PET-OMat-S (machine-learned potential) run on triclinic PbMo6Se4S4 (No. 2) finished: formation energy = -0.62 eV/atom